Simulation summary

wurtzite GaN (P63mc), Os on Ga's site, charge +3, spin 1, about C3v symmetry, nucleus: Ga with 4 N at 1.93 to 2.00 Å, 5.18 Å from the atom with the most spin | DD-PBE0 on HSE06 geometries | quadrupole coupling eQVzz/h of ⁶⁹Ga 17.2 MHz | net spin on the atom (in its Voronoi cell) 0.000 electrons
beta-Ga2O3 (C2/m), C on O's site next to S on O's site, charge +1, spin 1/2, on the O site with 3 Ga at a mean 1.91 Å and the O site with 3 Ga at a mean 1.91 Å, about C1 symmetry, nucleus: Ga with 5 O at 1.92 to 2.03 Å, 4.29 Å from the atom with the most spin | r2SCAN on HSE06 geometries (remark: this charge is never the stable one) | quadrupole coupling eQVzz/h of ⁶⁹Ga 24.7 MHz | net spin on the atom (in its Voronoi cell) 0.015 electrons